Computed values

r²SCAN+rVV10 gives a freestanding ZrO2 membrane with (111) faces and 4 cation layers, derived from the polar oIII polymorph (Pca2_1) (polarized along c, with OH⁻ and H⁺ bound to the positive and negative surfaces respectively, each at a coverage of 1 per 46 Å²) (remark: not checked against measurements) a surface stress along the cell's 7.17 Å edge (positive if tensile) of 5.01 N/m, a surface stress perpendicular to the cell's 7.17 Å edge (positive if tensile) of 2.72 N/m and a magnitude of the shear surface stress along the cell's 7.17 Å edge of 0.12 N/m.